Computed values

Task: estimate the LAK on r²SCAN geometries result for an O atom (bonded to 3 In and 1 Zn; 3.12 Å from the defect) at interstitial H (charge -1; as a hydroxyl; nearest metals In at 2.5 Å, Ga at 2.6 Å, In at 2.8 Å, In at 2.8 Å and Zn at 2.9 Å) in a-InGaZnO₄ at a low density of 5.53 g/cm³ (remark: such values missed their lab check; a learned potential made the glass; it may ionize in a larger cell; metals trap two of the electrons, and in HSE06 such forms are almost never as stable as charge +1).
Answer: C_Q(¹⁷O) 2.46 MHz